DFT results

formula  system  functional  remark  result
nitrided GeO2 on Ge(001)  added P atom (bonded to 3 O at 1.60 to 1.64 Å; 5.1 Å into the amorphous GeO2 from the interface) at a Ge dangling bond (backed by three O) with P in place of the Ge (charge 0; 5.1 Å into the amorphous GeO2 from the interface) in a stack  DFT-HSE06  one small model of the interface  ground-state IAO charge of P 1.29 e
near-interface W_Ga in an a-Al$_2$O$_3$/a-InGaZnO$_4$ stack  a-InGaZnO$_4$ side, 0.6 Å from interface 2, site with 5 O nearest neighbors  DFT-r2SCAN  one site in one model; one charge is only metastable; the glass itself may hold the carrier; an unsure charge correction  E$_t$ − E$_v$ (+2/+1), a-InGaZnO$_4$ 2.35 eV